a Si dangling bond (backed by three Si) with added F near the interface of HfSiO4 on Si(001), 0.6 Å into the Si from interface 2, the lower (001) face of Si against HfSiO4 | DFT (r2SCAN) (remark: one site in one model; the site was built around H, so may be tight; a lower structure may be missing; not checked against measurements) | energy gained on binding F from an interstitial site 8.0 Å deep in the Si (positive if bound), with E_F at the Si valence-band maximum 2.64 eV | binding energy with respect to the fluorine interstitial 8.0 Å deep in the silicon (positive when bound) for a Fermi level in the middle of the silicon band gap 3.02 eV | binding energy E_B in the n-type limit (E_F at the Si CBM, reference: F interstitial 8.0 Å into the Si, positive means bound) 2.90 eV